Simulation summary

Compound, Space group, Theory, Surface formation energy [J m⁻²]
Y11Ag4In9(310) surface, "Cmmm, no. 65", r²SCAN, 1.2